Computed values

r2SCAN+U gives Fe₂Ag₃O₅ (C2/m, no. 12) a net spin moment of 0.00 μ_B/atom. r2SCAN gives HgLi₃ (I4₁32, no. 214) a net spin moment of 0.00 μ_B/atom. r2SCAN predicts that Eu₂BrF₃ (P3̄m1, no. 164) (remark: the magnetic order is undecided) has a net spin moment of 2.33 μ_B/atom. r2SCAN gives cubic CsSnBr3 (Pm-3m) a net spin moment of 0.00 μ_B/atom. HSE06 predicts that KAlS₂O₈ (R3̄, no. 148) has a net spin moment of 0.00 μ_B/atom. r2SCAN+rVV10 predicts that CrI₂ (P3̄1c, no. 163) has a net spin moment of 1.33 μ_B/atom. r2SCAN gives Rh₂NiScB (Pmma, no. 51) a net spin moment of 0.00 μ_B/atom. r2SCAN gives PdHf₂ (I4/mmm, no. 139) a net spin moment of 0.00 μ_B/atom.